DFT results

PBEsol predicts that hexagonal La2O2S (uniaxial strain ∥ [0001]: +2.4%) has a hole mass (harmonic mean over directions) of 1.363 m_e, an energy relative to the unstrained cell of 4.141 meV/atom and a uniaxial stress, positive in tension of 2.993 GPa.

LDA gives monoclinic Al2GaInSe6 (space group Cm) (remark: doubtful) a hole mass (harmonic mean over directions) of 0.662 m_e.

WC predicts that Y2In5N7 (space group R-3m) (remark: doubtful) has a hole mass (harmonic mean over directions) of 0.424 m_e.

PBEsol gives monoclinic ordered Zr0.5Ti0.5O2 (space group Pc) (remark: doubtful) a hole mass (harmonic mean over directions) of 2.754 m_e.

LDA gives rhombohedral CsGeBr3 (space group R3m) (+1.5% shear strain between [0001] and [11-20]) a hole mass (harmonic mean over directions) of 0.062 m_e.

optB88-vdW gives Pb2ZrSnO6 (space group Pmm2) (+1% biaxial strain in the (001) plane, other dimensions held) (remark: doubtful) a hole mass (harmonic mean over directions) of 0.727 m_e.

PBEsol predicts that hexagonal ordered Sr0.5Ca0.5O (space group P-6m2) (uniaxially strained by +2% along [1-100], zero transverse strain) has a hole mass (harmonic mean over directions) of 0.783 m_e, an energy relative to the unstrained cell of 2.854 meV/atom and a uniaxial stress, positive in tension of 3.280 GPa.

GLLB-SC predicts that a 2D sheet of ordered W0.5Mo0.5S2 (biaxial in-plane strain ε = -0.75%) has a hole mass (harmonic mean over directions) of 0.493 m_e.

PBE predicts that rock-salt ClRb (space group Fm-3m) (remark: doubtful) has a hole mass (harmonic mean over directions) of 1.696 m_e.

PBEsol predicts that γ-NOTa (uniaxial strain ∥ [010]: -1%) has a hole mass (harmonic mean over directions) of 1.044 m_e, an energy relative to the unstrained cell of 1.343 meV/atom and a uniaxial stress, positive in tension of -3.003 GPa.

PBEsol predicts that YNbO4 (space group I-4m2) (-1% uniaxial strain along [110]) (remark: doubtful) has a hole mass (harmonic mean over directions) of 2.801 m_e.

PBE gives Pb2TiSnO6 (space group Pmm2) (+1.5% biaxial strain in the (100) plane, other dimensions held) (remark: doubtful) a hole mass (harmonic mean over directions) of 0.683 m_e.

r2SCAN+D3(BJ) predicts that rock-salt BrRb (space group Fm-3m) has a hole mass (harmonic mean over directions) of 1.465 m_e.

rev-vdW-DF2 gives KLiTa2O6 (space group R3) (-1.2% biaxial strain in the (0001) plane) (remark: doubtful) a hole mass (harmonic mean over directions) of 1.825 m_e.

PBEsol gives monoclinic Mg5O7Sn2 (space group C2/m) (remark: doubtful) a hole mass (harmonic mean over directions) of 1.279 m_e.

GLLB-SC predicts that monoclinic As2LiO7Sc (space group C2) (uniaxial strain ∥ [100]: +2.4%) (remark: doubtful) has a hole mass (harmonic mean over directions) of 4.436 m_e.